Simulation summary

| compound | case | method | remark | result |
|---|---|---|---|---|
| gaseous Rh(EtCp)(C2H4)⁻ | doublet, anion of: (ethylcyclopentadienyl)(ethylene)rhodium | ωB97X-D3(BJ) | - | Rh Hirshfeld charge 0.17 e; Hirshfeld charge on the EtCp ligand -0.65 e; stockholder (Hirshfeld) charge on the coordinated ethene -0.52 e; Hirshfeld ρs(Rh) 0.81; Hirshfeld spin population on the ethylcyclopentadienyl ligand 0.15; Hirshfeld spin population on the ethylene ligand 0.03 |
| gaseous RhBr(CO)3 | name: bromotricarbonylrhodium | ωB97X-D3(BJ) | - | Rh Hirshfeld charge 0.18 e; Br Hirshfeld charge -0.29 e; min. signed Hirshfeld charge on one CO ligand -0.02 e; highest Hirshfeld charge on any carbonyl ligand 0.07 e |
| gaseous Rh(MeCp)(C2H4)2⁺ | doublet, cation of: bis(ethylene)(methylcyclopentadienyl)rhodium | ωB97X-D3(BJ) | - | Rh Hirshfeld charge 0.42 e; Hirshfeld charge on the MeCp ligand 0.31 e; least positive Hirshfeld charge on one ethylene ligand 0.12 e; most positive Hirshfeld charge on one ethylene ligand 0.15 e; Hirshfeld ρs(Rh) 0.54; sum of Hirshfeld atomic spin populations over the methylcyclopentadienyl (MeCp) ligand 0.29 |
| gaseous RhF(NH2)⁺ | triplet, cation of: amidofluororhodium | ωB97X-D3(BJ) | a ground state's spin is unsure | Rh Hirshfeld charge 0.94 e; F Hirshfeld charge -0.21 e; Hirshfeld charge of the amido ligand 0.27 e; Hirshfeld ρs(Rh) 1.38; Hirshfeld ρs(F) 0.08; spin population of the amido fragment from Hirshfeld analysis 0.54 |
| gaseous Rh(acac)(C2H4)2⁺ | doublet, cation of: (acetylacetonato)bis(ethylene)rhodium | ωB97X-D3(BJ) | - | Rh Hirshfeld charge 0.61 e; total Hirshfeld charge of the acac fragment 0.02 e; Hirshfeld charge on each ethylene ligand 0.19 e; Hirshfeld ρs(Rh) 0.95; Hirshfeld spin population on the acetylacetonato ligand 0.04; Hirshfeld spin population on each ethylene ligand 0.01 |
| gaseous Rh(CO)2(NO)⁻ | doublet, anion of: dicarbonyl(nitrosyl)rhodium | ωB97X-D3(BJ) | - | Rh Hirshfeld charge -0.01 e; Hirshfeld fragment charge of each CO ligand -0.28 e; Hirshfeld charge on the nitrosyl ligand -0.43 e; Hirshfeld ρs(Rh) -0.20; Hirshfeld spin population on each CO ligand 0.06; Hirshfeld spin population on the nitrosyl ligand 1.09 |
| gaseous RhO⁺ | triplet, cation of: rhodium monoxide | ωB97X-D3(BJ) | - | Rh Hirshfeld charge 1.05 e; O Hirshfeld charge -0.05 e; Hirshfeld ρs(Rh) 1.07; Hirshfeld ρs(O) 0.93 |
| gaseous RhH(chd)⁺ | doublet, rearranged, cation of: (1,3-cyclohexadiene)hydridorhodium | ωB97X-D3(BJ) | - | Rh Hirshfeld charge 0.57 e; Hirshfeld ρs(Rh) 0.98 |
| gaseous RhMe2⁺ | triplet, cation of: dimethylrhodium | ωB97X-D3(BJ) | a ground state's spin is unsure | Rh Hirshfeld charge 0.79 e; net Hirshfeld charge of each methyl (CH3) ligand 0.11 e; Hirshfeld ρs(Rh) 1.78; unpaired spin population on each methyl ligand from Hirshfeld analysis 0.11 |
| gaseous RhH | name: rhodium monohydride | ωB97X-D3(BJ) | - | Rh Hirshfeld charge 0.14 e; H Hirshfeld charge -0.14 e; Hirshfeld ρs(Rh) 1.96; Hirshfeld ρs(H) 0.04 |
| gaseous Rh(C2H4)⁻ | singlet, anion of: (ethylene)rhodium | ωB97X-D3(BJ) | - | Rh Hirshfeld charge -0.51 e; stockholder (Hirshfeld) charge on the coordinated ethene -0.49 e |
| gaseous Rh(MeCp)2⁻ | triplet, anion of: bis(methylcyclopentadienyl)rhodium | ωB97X-D3(BJ) | a ground state's spin is unsure | Rh Hirshfeld charge 0.28 e; Hirshfeld charge on each methylcyclopentadienyl ligand -0.64 e; Hirshfeld ρs(Rh) 1.45; Hirshfeld spin population on each methylcyclopentadienyl ligand 0.28 |
| gaseous RhFCl⁺ | triplet, cation of: chlorofluororhodium | ωB97X-D3(BJ) | a ground state's spin is unsure | Rh Hirshfeld charge 1.01 e; F Hirshfeld charge -0.14 e; Cl Hirshfeld charge 0.12 e; Hirshfeld ρs(Rh) 1.23; Hirshfeld ρs(F) 0.26; Hirshfeld ρs(Cl) 0.52 |
| gaseous Rh(NH2)⁺ | quartet, cation of: amidorhodium | ωB97X-D3(BJ) | - | Rh Hirshfeld charge 0.81 e; Hirshfeld charge of the amido ligand 0.19 e; Hirshfeld ρs(Rh) 2.23; spin population of the amido fragment from Hirshfeld analysis 0.77 |
| gaseous RhOI2⁻ | triplet, anion of: diiodooxorhodium | ωB97X-D3(BJ) | - | Rh Hirshfeld charge 0.21 e; O Hirshfeld charge -0.33 e; Hirshfeld charge q(I) per atom -0.44 e; Hirshfeld ρs(Rh) 1.11; Hirshfeld ρs(O) 0.75; Hirshfeld spin density on each iodine atom 0.07 |
| gaseous RhH(chd) | name: (1,3-cyclohexadiene)hydridorhodium | ωB97X-D3(BJ) | - | Rh Hirshfeld charge 0.22 e; q_Hirshfeld(terminal H on central Rh) -0.17 e; Hirshfeld charge on the 1,3-cyclohexadiene ligand -0.05 e |